Q: What does DFT-PBE give for orthorhombic CsFeS2 (space group Immm) (uniaxially strained by +0.5% along [010]) (remark: doubtful: it relaxed to a cell whose proportions differ from the given one's by over 8%)?
A: The hole effective mass mh* harmonically averaged over directions is 1.858 m0, the maximum spin magnetic moment on a single atom is 2.689 μ_B, the elastic strain energy is 0.070 meV/atom and the longitudinal stress in uniaxial tension (+) or compression (−) is 0.150 GPa.